DD-PBE0 on HSE06 geometries gives the Zn_Al-Ca_Al associate in AlN (charge -1, spin 1/2, about Cs symmetry, nucleus: N with 4 Al at 1.86 to 1.91 Å, 2.79 Å from the atom with the most spin, mean of 2 alike) (remark: the sign means little, as η is near 1) a ¹⁴N nuclear quadrupole coupling constant of -0.19 MHz. DFT (r2SCAN) predicts that Sn on W's site in amorphous Ta40W35Si25 (mean over sites) (remark: not checked against measurements; a learned potential made the glass; only 2 sites gave a value) has an E_f of the substitutional defect relative to bulk Sn and bulk W of 1.23 eV. HSE06 ΔSCF gives a Si atom (bonded to 4 Si at 2.33 to 2.47 Å; 4.1 Å from the defect's centre; 5.2 Å into the Si from the interface) at interstitial H (charge -1; 7.4 Å into the Si from the interface) in a stack of Si₄O₅N₂/Si(001) stack (remark: atoms' shifts narrowly missed their lab check; one small model of the interface; the frozen core made Si's shifts 12% too large in test molecules) a defect-induced shift in the Si 2p binding energy of the same atom of -0.73 eV. rev-vdW-DF2 gives the reaction CH3CH2OH* → CH3CH2O* + H* on Mo(110) precovered with 2.3 (Cp) per nm² (1.75 nm² cell) (remark: this method missed its lab check on clean surfaces' barriers) an activation energy from the adsorbed reactant of 0.30 eV and a reverse activation energy relative to the separately adsorbed products of 1.88 eV. DFT (r2SCAN) predicts that fluorite CoSi₂ Σ5 (310)[001] symmetric tilt grain boundary with Ru replacing Si (boundary loaded with 1.12 solute atoms per nm²) (remark: not checked against measurements; a lower structure may exist) has a lowest segregation energy relative to the same kind of site in bulk CoSi₂ (negative if bound) of -1.29 eV. harmonic transition-state theory on optB88-vdW//rev-vdW-DF2 gives the elementary step CH₃CHC* → CH₂CHC* + H* on the Al/Cu-terminated θ-CuAl₂(101) surface (remark: the same calculation in rev-vdW-DF2 missed its lab check on barriers) a log10(kf/s⁻¹) at 200 °C of -0.5, a log10(kf/s⁻¹) at 300 °C of 1.8, a log10(kf/s⁻¹) at 400 °C of 3.4 and a log10(k_rev/s⁻¹) at 300 °C, per site at unit coverages of 4.3. HSE06 ΔSCF on r²SCAN+rVV10 geometries gives a C atom (in a molecule with no bond to the surface; bonded to 2 H, N and C) of intact adsorbed (3-aminopropyl)triethoxysilane on hydroxylated (0001) surface of α-Al₂O₃ with a bridging OH density of 15.3 nm⁻² (at a coverage of 0.73/nm²) (remark: not checked against measurements) a core-level C 1s binding-energy shift (relative to C bonded to 2 H, N and C in gaseous APTES) of -0.26 eV. r²SCAN+rVV10 on rev-vdW-DF2 geometries gives an ordered monolayer of the alcohol C12H26O (R-OH → RO* + H*, R = dodecyl, H* on a surface anion) on uncovered (101̄0) surface of hexagonal wurtzite-type ZnO (packing density 3.98 molecules/nm², 2 per supercell) (remark: this kind of calculation missed its lab check; such changes were mostly too negative; protons moved, so the layer isn't quite the equation's product) a work function shift ΔΦ on coating (vacuum-level step, excluding band bending) of -0.95 eV. DFT (r2SCAN) gives the P_N-Be_Ga associate in GaN (charge 0, Cs symmetry, local vibrational mode: the 6th highest of 6, mostly of atoms other than the defect's Be, in a phonon gap) a kinetic energy fraction of the mode localized on a P neighbor at 2.22 Å from the defect Be of 0.45, a fraction of the mode's kinetic energy on a nearby Ga atom (largest contribution among 3 such atoms) of 0.13, a squared amplitude of the normalised mass-weighted eigenvector on a nearby Ga atom (2nd largest value among 3 such atoms) of 0.11, a fractional contribution of a nearby gallium atom to the kinetic energy of the mode (3rd highest of 3 such contributions) of 0.11 and a KE(defect Be)/KE(mode) of 0.03. PBEsol on HSE06 geometries gives Lu on Hf's site next to W on Hf's site in monoclinic HfO2 (space group P21/c) (charge -1, spin 1, about C1 symmetry, nucleus: Hf with 7 O at 2.04 to 2.24 Å, 3.41 Å from the atom with the most spin) (remark: hardly checked against measurements for such a metal; the isotropic part lacks core polarization) an A_iso(¹⁷⁷Hf) of 9.78 MHz and a ¹⁷⁷Hf anisotropic hyperfine parameter b (A∥ = a + 2b) of 0.29 MHz. r²SCAN+rVV10 predicts that a top Ni atom (originally bonded to 5 F) carrying 1 TMEDA (TMEDA = tetramethylethylenediamine) on NiF₂(110) surface (cell area 1.20 nm²) has a q_Bader(Ni) of 1.41 e, a sum of the Bader charges of the ligands of 0.33 e, a Ni atom outward displacement of 0.27 Å, a shortest Ni–surface bond length of 2.00 Å and a CN of Ni to the surface (remaining bonds, excluding ligands) of 5. ωB97M-V//ωB97X-D3(BJ) predicts that gaseous Cu(acac)(NMe3) (name: (acetylacetonato)(trimethylamine)copper) (remark: not checked against measurements; the double hybrid and the other functionals disagree) has a vertical ionization energy of 6.80 eV and an IP_ad of 6.36 eV.